Computed values

Calculations on Cs3Lu2Cl9 (R-3c) with r2SCAN+rVV10 yield a bulk modulus B of 18 GPa.
Calculations on C10H13ClN4O5S2 (#2) with r2SCAN yield a r2SCAN band gap without spin-orbit coupling of 3.47 eV.